Computed values

r2SCAN+U run on rhombohedral PmMo3B4O12 (R32, rhombohedral) finished: m_e* = 13.00 m_0